Simulation summary

- trigonal Sn2NiPd2Au [P3m1]: PBEsol+DMFT maximum dynamically screened moment of a d shell in the paramagnetic state 0.052 μ_B, largest instantaneous d-electron local moment 0.947 μ_B, quasiparticle mass renormalisation 1.155